Computed values

With r²SCAN, we obtain for TiNb2Al3 (P4/mmm) a mass density of 5.28 g/cm³, a formation energy with respect to competing phases of 34 meV per atom, a cohesive energy of 5.11 eV per atom and a DOS(EF) of 0.47 per eV per atom.
Calculations on tetragonal Nb4N5(001) (No. 87) with RPBE yield a ΔE_CO* (RPBE) of -0.67 eV.
With r2SCAN+rVV10, we obtain for monoclinic Pt2Br3F5 (No. 13) a total magnetic moment per atom of 0.0 μB/atom.
Calculations on monoclinic ScGaO3 (No. 12) with a fit to the RPA's screening (on r2SCAN's bands) yield a screening parameter of 1.44 Å⁻¹.
With r²SCAN, we obtain for K3W2Si2N8 (P-4) a mass density of 4.14 g/cm³, a formation energy with respect to competing phases of 50 meV per atom, a cohesive energy of 5.18 eV per atom and a DOS(EF) of 0.25 per eV per atom.
With r²SCAN, we obtain for Cs2MgZrO4 (I-4) a formation energy of -2.7 eV per atom.
With r2SCAN+U, we obtain for GdTiO3 (Pnma) a calculated minimum direct band gap of 1.14 eV.
With r2SCAN with the RPA's correction, we obtain for a neutral Pd vacancy in HfPd2Cu (I4/mmm) a RPA-corrected E_f(V_Pd) of 2.78 eV.
With r2SCAN+U, with faces that a learned potential relaxed and DFT didn't, we obtain for monoclinic diiron trioxide (No. 12) an E_form of a 5 nm particle from MLFF-relaxed slabs not re-relaxed in DFT of -1.548 eV per atom.
Calculations on tetragonal LiTlI4 (No. 82) with r2SCAN+rVV10 yield an average volume per atom of 40 Å3/atom.
Calculations on hexagonal Cu3Se2S (No. 194) with r2SCAN+rVV10 (remark: with most of the surface rearranged) yield a weighted surface energy of the Wulff shape of 0.58 J m-2, a flatness of the crystal's equilibrium form of 1, an elongation of the equilibrium crystal shape of 1.26, an equilibrium morphology sphericity of 0.94 and an energy of formation for a particle 5 nanometres in size of -0.141 eV per atom.
With r2SCAN, harmonic, we obtain for rhombohedral Ba2Ag2Te3 (No. 166) a r2SCAN wavenumber of the lowest Γ-point optical phonon (negative when imaginary) of 20 cm⁻¹, a largest vibrational wavenumber at the Brillouin-zone centre (r2SCAN, LO shift omitted) of 134 cm⁻¹, a min. cell-doubling phonon freq. (r2SCAN, imaginary as negative) of -12 cm⁻¹, a most negative vibrational frequency with the r2SCAN meta-GGA (0 if all frequencies are real) of -12 cm⁻¹ and a highest r2SCAN phonon frequency of 143 cm⁻¹.